H interstitial in low-density amorphous InGaZnO4 (5.53 g/cm³), 168-atom supercell, sample 3
functional: r2SCAN + transition-state theory
remark: a learned potential made the glass; the activation energy is too high, to judge by measurements
diffusion activation energy of the defect (charge state +1, 100–400 °C): 1.27 eV
log10 of the pre-exponential factor of the diffusion coefficient in cm²/s, q = +1, from 100 to 400 °C: -2.4